Calculated properties

crystal & space group & functional & B_0 [GPa] \\
\hline
Fe8Co4SiGe3 & P-43m & r2SCAN & 188 \\